Simulation summary

LaY5Bi6 [C2/m], (010) surface, 6.7 Å film; PET-OMAD-S (machine-learned potential); surface energy: 1.02 J/m2
AuSn [Pnma], (1 0 0)-oriented surface, 4.3 Å thick film; PBEsol; surface energy: 0.72 J/m2